Simulation summary

α-MnS (space group Fm$\bar{3}$m), +1.2% biaxial strain in the (001) plane
functional: DFT-PBE
remark: not the ground state
N(E) within ~0.2 eV of E$_F$: 0.487 states/eV per atom
Fermi velocity averaged over the Fermi surface: 5.283 10⁵ m/s
degree of spin polarisation around E$_F$: 3.77 %
largest atomic spin magnetic moment: 4.077 μ_B
E$_{strained}$ − E$_{unstrained}$: 1.501 meV per atom
mean biaxial stress (tension positive): 1.145 GPa
experimental value: unstrained MnS (α, Fm-3m): ordered moment 5 μB (for Mn, low temperature, neutron diffraction)